| formula | space group | case | theory | remark | result |
|---|---|---|---|---|---|
| Pd3Se4 | R-3m | neutral V_Se (site 1 of 2), supercell size: 28 atoms | LDA | - | DOS within ~0.4 eV of EF 0.493 states/eV per atom |
| La3Ir7Rh2 | C2/m | Pd substituting for Rh, 1 in 6 | r²SCAN+rVV10 | - | DOS within ~0.4 eV of EF 0.806 states/eV per atom |
| Zr3Ga5 | Cmcm | - | SOGGA | - | DOS within ~0.4 eV of EF 0.381 states/eV per atom |
| Zr2Sn | I4/mmm | neutral V_Sn, supercell size: 27 atoms | GAM | doubtful: the average over energy may be far from the value at the Fermi level itself, and can even change the other way | DOS within ~0.4 eV of EF 0.829 states/eV per atom |
| YPd2Sn | P63/mmc | - | r²SCAN+SOC | - | DOS within ~0.4 eV of EF 0.462 states/eV per atom |
| Ti2NbPd8 | P-1 | Au_Pd (site 1 of 4), 1 of 24 replaced | HSE06 | - | DOS within ~0.4 eV of EF 0.394 states/eV per atom |
| RhIn5 | I4/mcm | Sn substituting for In (10-fold site), 1 in 20 | r²SCAN+rVV10 | doubtful | DOS within ~0.4 eV of EF 0.372 states/eV per atom |
| LaRhSiN | P4/nmm | neutral La_Rh, supercell size: 32 atoms | HSE06 | - | DOS within ~0.4 eV of EF 0.258 states/eV per atom |
| CaAuBi2 | P4/nmm | neutral V_Au, supercell size: 32 atoms | BEEF-vdW | - | DOS within ~0.4 eV of EF 0.548 states/eV per atom |
| Ru3PtPd2Si3 | Pm | Pb_Pt, 1 of 4 replaced | r²SCAN+SOC | - | DOS within ~0.4 eV of EF 0.647 states/eV per atom |
| VSnPt2Se8 | P2/m | Nb_Sn, 1 of 4 replaced | rVV10 | doubtful: the cells may differ in a second way, such as a distortion that only some of them made, so their differences needn't come from the stated change | DOS within ~0.4 eV of EF 0.395 states/eV per atom; spin polarisation of the electronic states near the Fermi level 29.39 %; net spin magnetisation per cell 4.779 μB; maximum local spin moment 1.308 μB |
| Sr4Pt3P | Pmm2 | - | HSE06 | - | DOS within ~0.4 eV of EF 0.237 states/eV per atom |
| YPdTl | P31m | Sn_Tl, 1 of 9 replaced | SOGGA | - | DOS within ~0.4 eV of EF 0.599 states/eV per atom |
| MgZnAl | P-62m | Cd substituting for Mg, 16.7% Cd | MS-PBEl | - | DOS within ~0.4 eV of EF 0.330 states/eV per atom |
| CaCuO2 | P4/mmm | - | LDA | - | DOS within ~0.4 eV of EF 0.182 states/eV per atom |
| Hf3S3Se2Te | P3m1 | - | HSE06+D3(BJ) | doubtful | DOS within ~0.4 eV of EF 0.123 states/eV per atom |
| NiAs-type SnCu | - | Au_Cu, 1 of 16 replaced | r²SCAN+rVV10 | - | DOS within ~0.4 eV of EF 0.284 states/eV per atom |
| Sr2RuGaN | P4/mmm | - | HSE06 | - | DOS within ~0.4 eV of EF 0.398 states/eV per atom |
| SrY2Al9 | R-3m | neutral V_Al (site 1 of 3), supercell size: 48 atoms | MS-PBEl | - | DOS within ~0.4 eV of EF 0.430 states/eV per atom |
| Ag3GaTe4 | I-42m | Se_Te, 1 of 16 replaced | HSE12 | - | DOS within ~0.4 eV of EF 0.503 states/eV per atom |
| CrNi2Rh | P4/mmm | - | WC | - | DOS within ~0.4 eV of EF 1.278 states/eV per atom; spin polarisation of the electronic states near the Fermi level 50.35 %; maximum local spin moment 1.909 μB |
| cubic perovskite strontium ferrate(IV) | - | Hf_Sr, 1 of 7 replaced | r2SCAN | - | DOS within ~0.4 eV of EF 0.200 states/eV per atom; spin polarisation of the electronic states near the Fermi level 1.83 %; net spin magnetisation per cell 29.36 μB; maximum local spin moment 3.575 μB |
| ZrRhAl5 | P4/mmm | - | r2SCAN | - | DOS within ~0.4 eV of EF 0.295 states/eV per atom |
| Ti7WCu8 | Amm2 | neutral V_Ti (site 2 of 5), supercell size: 32 atoms | HSE06 | - | DOS within ~0.4 eV of EF 0.514 states/eV per atom |